First-principles data

A C atom (in COS; bonded to O and S, and to O of the surface) of reacted COS (turned into CHO2S (with OH from the slab, on Hf)) on hydroxylated m-HfO2(-111) slab with 2.3 singly coordinated and 2.3 bridge-bonded OH groups per nm² of surface (coverage 0.76 per nm²) was studied in r2SCAN+rVV10 (remark: other products may be lower), where its internuclear distance of the carbon-oxygen bond equals 1.25 angstrom, its internuclear distance of the carbon-sulfur bond equals 1.71 angstrom, its carbon–oxygen bond distance to the surface equals 1.33 angstrom and its vertical distance above the highest heavy atom of the adsorbate-free surface equals 1.0 angstrom.
Within r2SCAN+rVV10, a C atom (in a molecule with no bond to the surface; bonded to O and 3 C; one of 4 alike) of intact adsorbed Hf(OtBu)4 on hydroxylated α-Al2O3 (0001) facet with bridge-bonded OH at a surface concentration of 15.3/nm² (coverage 0.73 per nm²) is found to have an internuclear distance of the carbon-oxygen bond of 1.41 angstrom, a length of the C–C bond of 1.53 angstrom and a vertical distance above the highest heavy atom of the adsorbate-free surface of 4.0 angstrom.
A C atom (in C8H10O2Ru; bonded to O and Ru, and to 3 W of the surface; one of 2 alike) of the adsorbed product of the step Ru(dmbd)(CO)3 → Ru(dmbd)(CO)2* + CO* (dmbd = 2,3-dimethylbutadiene) on clean W(110) (coverage 0.88 per nm²) was studied in r2SCAN+rVV10 (remark: the product may have lower forms), where its internuclear distance of the carbon-oxygen bond equals 1.38 angstrom, its internuclear distance of the carbon-ruthenium bond equals 2.11 angstrom, its shortest C(adsorbate)–W(surface) bond length equals 2.07 angstrom, its maximum C–W bond distance to the substrate equals 2.33 angstrom and its vertical distance above the highest heavy atom of the adsorbate-free surface equals 1.4 angstrom.
Within PBEsol at r2SCAN's lattice, the Y-C pair (Y(Zr)–C(O)) in ordered Hf0.5Zr0.5O2 (Pc) (polar orthorhombic phase, Hf and Zr in alternate (001) planes, charge -1, at a 4-fold site of O, C1 symmetry) is found to have a d(C–O) at the defect of 1.556 angstrom.